harmonic transition-state theory on r2SCAN+rVV10//rev-vdW-DF2 run on H transfer from adsorbed CH₃CCH₃ to the Mo/Si-terminated tetragonal MoSi₂(110) surface to give CH₃CCH₂* and H* (remark: the same calculation in rev-vdW-DF2 missed its lab check on barriers) finished: log10 of the forward rate coefficient in s⁻¹ at 200 °C = 5.4, log10 of the forward rate coefficient in s⁻¹ at 300 °C = 6.7, log10 of the forward rate coefficient in s⁻¹ at 400 °C = 7.6, log10 of the backward rate constant in site⁻¹ s⁻¹ at 300 °C and unit coverages = 5.9
harmonic transition-state theory on rev-vdW-DF2 run on splitting of chemisorbed CHCHNH₂ into adsorbed CHCHNH and a hydrogen adatom on Al-terminated Ni₂Al₃(101̄1) (remark: this method missed its lab check on barriers) finished: log10 of the forward rate coefficient in s⁻¹ at 200 °C = 5.3, log10 of the forward rate coefficient in s⁻¹ at 300 °C = 6.8, log10 of the forward rate coefficient in s⁻¹ at 400 °C = 7.9, log10 of the backward rate constant in site⁻¹ s⁻¹ at 300 °C and unit coverages = -0.5
harmonic transition-state theory on rev-vdW-DF2 run on reaction Rh(cyclo[CCH2CH2CHCHCH2CH2CH])(acac)* → Rh(acac)* + cyclo[CCH2CH2CHCHCH2CH2CH]* on Rh(211), acac: acetylacetonate (remark: this method missed its lab check on barriers; an adsorbate's ring lies on the surface, and has nearly left its metal) finished: log10 of the forward rate coefficient in s⁻¹ at 200 °C = 11.8, log10 of the forward rate coefficient in s⁻¹ at 300 °C = 11.9, log10 of the forward rate coefficient in s⁻¹ at 400 °C = 12.0
harmonic transition-state theory on r2SCAN+rVV10//rev-vdW-DF2 run on dissociation of adsorbed cyclo[C(CH₂CH₃)(O)CHCCHCH] into cyclo[C(CH₂CH₃)(O)CHCCCH]* and H* on Ir(100) (remark: the same calculation in rev-vdW-DF2 missed its lab check on barriers) finished: log10 of the forward rate coefficient in s⁻¹ at 200 °C = 9.2, log10 of the forward rate coefficient in s⁻¹ at 300 °C = 9.9, log10 of the forward rate coefficient in s⁻¹ at 400 °C = 10.4, log10 of the backward rate constant in site⁻¹ s⁻¹ at 300 °C and unit coverages = 7.6
harmonic transition-state theory on rev-vdW-DF2 run on loss of one Cl atom from adsorbed Si₂Cl₆ to the Co/Si-terminated CoSi₂(110) surface, leaving SiCl₂SiCl₃* and Cl* (remark: this method missed its lab check on barriers; DFT didn't follow the whole path) finished: log10 of the forward rate coefficient in s⁻¹ at 200 °C = 8.4, log10 of the forward rate coefficient in s⁻¹ at 300 °C = 9.0, log10 of the forward rate coefficient in s⁻¹ at 400 °C = 9.5, log10 of the backward rate constant in site⁻¹ s⁻¹ at 300 °C and unit coverages = -1.4, reactive sticking coefficient at 300 °C (log10) = -3.4
harmonic transition-state theory on optB88-vdW//rev-vdW-DF2 run on the reaction cyclo[CH(SiH2)CHCHCHCH]* → cyclo[CH(SiH)CHCHCHCH]* + H* on Si-terminated Mo5Si3(110) (remark: the same calculation in rev-vdW-DF2 missed its lab check on barriers) finished: log10 of the forward rate coefficient in s⁻¹ at 200 °C = 7.6, log10 of the forward rate coefficient in s⁻¹ at 300 °C = 8.6, log10 of the forward rate coefficient in s⁻¹ at 400 °C = 9.2, log10 of the backward rate constant in site⁻¹ s⁻¹ at 300 °C and unit coverages = 8.0
harmonic transition-state theory on RPBE//rev-vdW-DF2 run on reaction Cu(P(CH3)3)(acac)* → Cu(P(CH3)3)* + acac* on Al/Cu-terminated η2-CuAl(001) (axes b < c < a), acac: acetylacetonate finished: log10 of the forward rate coefficient in s⁻¹ at 200 °C = 11.5, log10 of the forward rate coefficient in s⁻¹ at 300 °C = 11.7, log10 of the forward rate coefficient in s⁻¹ at 400 °C = 11.8, log10 of the backward rate constant in site⁻¹ s⁻¹ at 300 °C and unit coverages = 3.3, reactive sticking coefficient at 300 °C (log10) = 0.0
harmonic transition-state theory on optB88-vdW//rev-vdW-DF2 run on Al(CH₃CH(CH₂)CH₃)3Br* ⟶ Al(CH₃CH(CH₂)CH₃)2Br* + CH₃CH(CH₂)CH₃* over Al-terminated D023-ZrAl₃(110) (remark: the same calculation in rev-vdW-DF2 missed its lab check on barriers; only an estimate, as no saddle converged) finished: log10 of the forward rate coefficient in s⁻¹ at 200 °C = 9.5, log10 of the forward rate coefficient in s⁻¹ at 300 °C = 10.1, log10 of the forward rate coefficient in s⁻¹ at 400 °C = 10.5, log10 of the backward rate constant in site⁻¹ s⁻¹ at 300 °C and unit coverages = 6.0
harmonic transition-state theory on RPBE//rev-vdW-DF2 run on the reaction Ni(Cp)* + H* → Ni* + CpH* on Ni(111) (remark: the saddle is only one stage's, and another may be higher; DFT didn't follow the whole path) finished: log10(k_f/s⁻¹) at 200 °C, per site at unit coverages = -7.2, log10(k_f/s⁻¹) at 300 °C, per site at unit coverages = -3.8, log10(k_f/s⁻¹) at 400 °C, per site at unit coverages = -1.5, log10 of the backward rate constant in site⁻¹ s⁻¹ at 300 °C and unit coverages = 8.8
harmonic transition-state theory on rev-vdW-DF2 run on transfer of one iodine atom from AlI₃* to the surface, leaving AlI₂*, on Al₃Sc(111) (Al/Sc-terminated, 4.3 preadsorbed N(CH₃)₂/nm²), supercell area of 1.16 nm² (remark: this method missed its lab check on clean surfaces' barriers; an adsorbed state may be short-lived; the layer rearranges into a higher form than its reference, and a lower one may exist; may be too fast, as any rise to the separated fragments isn't counted) finished: log10 of the forward rate coefficient in s⁻¹ at 200 °C = 5.4, log10 of the forward rate coefficient in s⁻¹ at 300 °C = 6.7, log10 of the forward rate coefficient in s⁻¹ at 400 °C = 7.6
harmonic transition-state theory on RPBE//rev-vdW-DF2 run on reaction Al(hfac)Cl2* → AlCl2* + hfac* on Al/Cu-terminated θ-CuAl2(101), hfac: hexafluoroacetylacetonate (remark: the surface itself rearranges; DFT didn't follow the whole path; the reactant is unbound in this method, so this means little) finished: log10 of the forward rate coefficient in s⁻¹ at 200 °C = 2.4, log10 of the forward rate coefficient in s⁻¹ at 300 °C = 4.3, log10 of the forward rate coefficient in s⁻¹ at 400 °C = 5.6
harmonic transition-state theory on optB88-vdW//rev-vdW-DF2 run on the reaction Ru(CH3NC(CH3)NCH2)(Me-amd)* → Ru(Me-amd)* + CH3NC(CH3)NCH2* on Al/Ru-terminated RuAl(110), Me-amd: N,N'-dimethylacetamidinate (remark: the same calculation in rev-vdW-DF2 missed its lab check on barriers; the barrier may be too low, as DFT didn't follow the whole path; the barrier may be far too high, as the path may not begin at the reactant's lowest pose) finished: log10 of the forward rate coefficient in s⁻¹ at 200 °C = -3.5, log10 of the forward rate coefficient in s⁻¹ at 300 °C = -0.5, log10 of the forward rate coefficient in s⁻¹ at 400 °C = 1.7, log10 of the backward rate constant in site⁻¹ s⁻¹ at 300 °C and unit coverages = -1.7
harmonic transition-state theory on optB88-vdW//rev-vdW-DF2 run on *Ti(CH₃)Cl₃ + *H → *Ti(CH₃)Cl₂ + *HCl on the mixed Si/Ti-terminated Ti₅Si₃(0001) surface (remark: the same calculation in rev-vdW-DF2 missed its lab check on barriers; the program warned about an electronic state; probably too high; no saddle, and the path may rise further) finished: log10(k_f/s⁻¹) at 200 °C, per site at unit coverages = -22.7, log10(k_f/s⁻¹) at 300 °C, per site at unit coverages = -16.4, log10(k_f/s⁻¹) at 400 °C, per site at unit coverages = -12.0, log10 of the backward rate constant in site⁻¹ s⁻¹ at 300 °C and unit coverages = -2.2
harmonic transition-state theory on optB88-vdW//rev-vdW-DF2 run on *MoO₂Cl₂ → *MoO₂Cl + *Cl on Mo(321) predosed with silicon to 5.4 atoms nm⁻², supercell area of 1.11 nm² (remark: the same calculation in rev-vdW-DF2 missed its lab check on clean surfaces' barriers; it may split as it lands; the barrier may be too high, as the path starts above the reactants' lowest state; may be too fast, as any rise to the separated fragments isn't counted) finished: log10 of the forward rate coefficient in s⁻¹ at 200 °C = 7.2, log10 of the forward rate coefficient in s⁻¹ at 300 °C = 8.3, log10 of the forward rate coefficient in s⁻¹ at 400 °C = 9.1
harmonic transition-state theory on r2SCAN+rVV10//rev-vdW-DF2 run on Langmuir–Hinshelwood step Si₃H₈* + Br* → SiH₃SiH₂SiH₂* + HBr* on Br-precovered (7.4 Br per nm²), Si-terminated Mo₃Si(110), supercell area of 1.35 nm² (remark: the same calculation in rev-vdW-DF2 missed its lab check on clean surfaces' barriers; it may split as it lands; the barrier may be too high, as the path starts above the reactants' lowest state; the layer rearranges into a higher form than its reference, and a lower one may exist) finished: log10(k_f/s⁻¹) at 200 °C, per site at unit coverages = -13.6, log10(k_f/s⁻¹) at 300 °C, per site at unit coverages = -9.4, log10(k_f/s⁻¹) at 400 °C, per site at unit coverages = -6.4
harmonic transition-state theory on rev-vdW-DF2 run on surface step CH₃C(CH)O* + O* → CH₃C(C)O* + OH* on the (111) face of platinum (remark: this method missed its lab check on barriers; a lower path, on which other bonds change too, may exist) finished: log10(k_f/s⁻¹) at 200 °C, per site at unit coverages = -0.2, log10(k_f/s⁻¹) at 300 °C, per site at unit coverages = 2.2, log10(k_f/s⁻¹) at 400 °C, per site at unit coverages = 3.9, log10 of the backward rate constant in site⁻¹ s⁻¹ at 300 °C and unit coverages = -0.2
harmonic transition-state theory on rev-vdW-DF2 run on reaction Co(acac)3* → Co(CH3C(O)CHC(CH2)O)(acac)2* + H* on Co/Si-terminated CoSi(100) precovered with 1.3 acac per nm², 1.56 nm² cell, acac: acetylacetonate (remark: this method missed its lab check on clean surfaces' barriers; may be too fast, as any rise to the separated fragments isn't counted) finished: log10 of the forward rate coefficient in s⁻¹ at 200 °C = 2.1, log10 of the forward rate coefficient in s⁻¹ at 300 °C = 3.3, log10 of the forward rate coefficient in s⁻¹ at 400 °C = 4.2
harmonic transition-state theory on optB88-vdW//rev-vdW-DF2 run on the reaction AlH3(N(CH3)3)* → AlH3* + N(CH3)3* on Al/Ni-terminated NiAl(110) precovered with 3.7 (Cp) per nm², 1.64 nm² cell (remark: the same calculation in rev-vdW-DF2 missed its lab check on clean surfaces' barriers; the layer rearranges into a higher form than its reference, and a lower one may exist; only an estimate, as no saddle converged; may be too fast, as any rise to the separated fragments isn't counted) finished: log10 of the forward rate coefficient in s⁻¹ at 200 °C = 5.8, log10 of the forward rate coefficient in s⁻¹ at 300 °C = 7.3, log10 of the forward rate coefficient in s⁻¹ at 400 °C = 8.3
harmonic transition-state theory on rev-vdW-DF2 run on reaction Ni(acac)2* + H* → Ni(acac)* + Hacac* on Ni/Si-terminated NiSi(111) precovered with 2.6 H per nm², 1.54 nm² cell, Hacac: acetylacetone (enol), acac: acetylacetonate (remark: this method missed its lab check on clean surfaces' barriers; the layer rearranges into a higher form than its reference, and a lower one may exist; the barrier may be far too high, as the path may not begin at the reactant's lowest pose; only an estimate, as no saddle converged; may be too fast, as any rise to the separated fragments isn't counted) finished: log10(k_f/s⁻¹) at 200 °C, per site at unit coverages = -5.1, log10(k_f/s⁻¹) at 300 °C, per site at unit coverages = -2.1, log10(k_f/s⁻¹) at 400 °C, per site at unit coverages = -0.1
harmonic transition-state theory on rev-vdW-DF2 run on reaction SiH3N(CH3)2* → N(CH3)2* + SiH3* on Ru/Si-terminated CsCl-type RuSi(110) precovered with 6.2 CO per nm², supercell area of 0.97 nm² (remark: this method missed its lab check on clean surfaces' barriers; the surface itself rearranges; an adsorbed state may be short-lived; no saddle was found on the path; may be too fast, as any rise to the separated fragments isn't counted) finished: log10 of the forward rate coefficient in s⁻¹ at 200 °C = 6.9, log10 of the forward rate coefficient in s⁻¹ at 300 °C = 8.1, log10 of the forward rate coefficient in s⁻¹ at 400 °C = 9.0
harmonic transition-state theory on r2SCAN+rVV10//rev-vdW-DF2 run on Ru(acac)2(CO)₂* → Ru(acac)(CO)₂* + acac* (acac = acetylacetonate) on Ru(0001) with a preadsorbed O layer of 7.5 per nm², 1.59 nm² cell, acac: acetylacetonate (remark: the same calculation in rev-vdW-DF2 missed its lab check on clean surfaces' barriers; only an estimate, as no saddle converged; may be too fast, as any rise to the separated fragments isn't counted) finished: log10 of the forward rate coefficient in s⁻¹ at 200 °C = 4.1, log10 of the forward rate coefficient in s⁻¹ at 300 °C = 5.8, log10 of the forward rate coefficient in s⁻¹ at 400 °C = 7.1
harmonic transition-state theory on optB88-vdW//rev-vdW-DF2 run on fragmentation of surface-bound SiH₃N(CH₃)₂ into N(CH₃)₂ and SiH₃ adsorbates on Si-terminated TaSi₂(101̄2) after preadsorption of 6.5 × 10¹⁴ I atoms/cm², supercell area of 1.53 nm² (remark: the same calculation in rev-vdW-DF2 missed its lab check on clean surfaces' barriers; the surface itself rearranges; an adsorbed state may be short-lived; it may split as it lands; the layer rearranges into a higher form than its reference, and a lower one may exist; the search may have missed a lower arrangement of the layer; may be too fast, as any rise to the separated fragments isn't counted) finished: log10 of the forward rate coefficient in s⁻¹ at 200 °C = -24.4, log10 of the forward rate coefficient in s⁻¹ at 300 °C = -18.5, log10 of the forward rate coefficient in s⁻¹ at 400 °C = -14.4
harmonic transition-state theory on rev-vdW-DF2 run on the reaction CCHCC* → CCHC* + C* on Si-terminated HfSi(210) (axes b < c < a) (remark: this method missed its lab check on barriers) finished: log10 of the forward rate coefficient in s⁻¹ at 200 °C = 0.0, log10 of the forward rate coefficient in s⁻¹ at 300 °C = 2.3, log10 of the forward rate coefficient in s⁻¹ at 400 °C = 3.9
harmonic transition-state theory on rev-vdW-DF2 run on the reaction Ti(CH3)Cl3* → Ti(CH2)Cl3* + H* on Si-terminated C54-TiSi2(111) precovered with 17.6 H per nm², 1.36 nm² cell (remark: this method missed its lab check on clean surfaces' barriers; the surface itself rearranges; the layer rearranges into a higher form than its reference, and a lower one may exist; it may split as it lands; the layer has a lower arrangement that the search missed; the search may have missed a lower arrangement of the layer; may include a further rebuilding of the surface; may be too fast, as any rise to the separated fragments isn't counted) finished: log10 of the forward rate coefficient in s⁻¹ at 200 °C = -1.4, log10 of the forward rate coefficient in s⁻¹ at 300 °C = 1.1, log10 of the forward rate coefficient in s⁻¹ at 400 °C = 2.9
harmonic transition-state theory on RPBE//rev-vdW-DF2 run on reaction Sc(cyclo[C(CH2)CHCHCHCH])* → Sc* + cyclo[C(CH2)CHCHCHCH]* on Sc/Si-terminated ScSi(010) (axes c < a < b) finished: log10 of the forward rate coefficient in s⁻¹ at 200 °C = -6.9, log10 of the forward rate coefficient in s⁻¹ at 300 °C = -3.5, log10 of the forward rate coefficient in s⁻¹ at 400 °C = -1.1, log10 of the backward rate constant in site⁻¹ s⁻¹ at 300 °C and unit coverages = 6.1
harmonic transition-state theory on r2SCAN+rVV10//rev-vdW-DF2 run on the reaction Co(CO)3(NO)* → Co(CO)2(NO)* + CO* on Al/Co-terminated CoAl(110) precovered with 17.6 Co per nm², 0.91 nm² cell (remark: the same calculation in rev-vdW-DF2 missed its lab check on clean surfaces' barriers; the energy of spin polarization is rev-vdW-DF2's; it may split as it lands; only an estimate, as no saddle converged; the slab's lower magnetic state isn't used; may be too fast, as any rise to the separated fragments isn't counted; further bonds break past the saddle) finished: log10 of the forward rate coefficient in s⁻¹ at 200 °C = 11.4, log10 of the forward rate coefficient in s⁻¹ at 300 °C = 11.6, log10 of the forward rate coefficient in s⁻¹ at 400 °C = 11.8
harmonic transition-state theory on rev-vdW-DF2 run on splitting of chemisorbed SiI₃OCH₃ into adsorbed SiI₂OCH₃ and an iodine adatom on Si-terminated NbSi₂(101̄2) (remark: this method missed its lab check on barriers; further bonds break past the saddle) finished: log10 of the forward rate coefficient in s⁻¹ at 200 °C = 12.5, log10 of the forward rate coefficient in s⁻¹ at 300 °C = 12.6, log10 of the forward rate coefficient in s⁻¹ at 400 °C = 12.7, log10 of the backward rate constant in site⁻¹ s⁻¹ at 300 °C and unit coverages = -2.5, reactive sticking coefficient at 300 °C (log10) = 0.0